Simulation summary

formula; space group; theory; result
rhombohedral NiAgCu₃; No. 160; DFT-PBEsol; "elastic modulus C13 104.1 GPa; elastic modulus C33 271.6 GPa; elastic modulus C44 48.49 GPa; maximum site-projected spin moment 0.203 μB; ν_VRH 0.343; longitudinal sound velocity vl (polycrystalline) 5.001 km/s"
tetragonal Al₅P₂Sb₃; No. 119; DFT-PBEsol; "elastic modulus C13 48.48 GPa; elastic modulus C33 93.78 GPa; elastic modulus C44 42.33 GPa; ν_VRH 0.276; hardness (Vickers, empirical estimate) 5.114 GPa; longitudinal sound velocity vl (polycrystalline) 5.455 km/s"